DFT results

- SiO2 (amorphous, surface OH: 4.1 nm⁻²), band of the O-H stretch of weakly hydrogen-bonded OH bonded to Si (2 modes per cell) at the reacting site after the step O-H* + O-MoCl4* → (O)2MoCl3* + HCl (earlier: MoCl5 binds at O-H and loses Cl as HCl), simulation cell of 1.5 nm²: r2SCAN+rVV10 (remark: such values missed their lab check in r2SCAN+rVV10; one small patch, and a learned potential made the glass; the product may have lower forms) harmonic wavenumber (intensity-weighted mean) 3700 cm-1, harmonic wavenumber with D in place of H 2697 cm-1
- diamond cubic Si (space group Fd-3m), N on Si's site next to N on Si's site, charge 0, D3d symmetry, local vibrational mode: the 2nd highest of 2, shared by the defect's N and N, 2-fold degenerate: RPBE at r2SCAN's lattice harmonic wavenumber (64-site cell, one k-point) 654 cm-1